According to HSE12s, TaSiGe2 (space group P-4m2) (remark: doubtful: it includes the strain energy of another functional's geometry) has an energy of mixing from SiGe and TaGe in the F-43m structure of 188.0 meV/atom.
At the r2SCAN meta-GGA level, Ta3SiGe4 (space group P-43m) (remark: doubtful: the cell and its end members may not have kept one structure) shows an energy of mixing from SiGe and TaGe in the F-43m structure of 110.8 meV/atom.